First-principles data

gaseous N,N'-diisopropyl-N'',N''-dimethylguanidine (Hguan), C atom (bonded to 3 N), isolated molecule by r²SCAN+rVV10 → smallest bonded C–N distance 1.28 Å, largest bond length d(C–N) 1.40 Å